Calculated properties

- cubic MgZn<sub>3</sub>Se<sub>4</sub> (No. 215), titanium interstitial, alloy with an ordered atomic arrangement: DD-RSH-CAM (remark: a lower state may be missing; this method missed its lab check on levels) emission linewidth at 300 K for hole capture by the +1 charge state 0.31 eV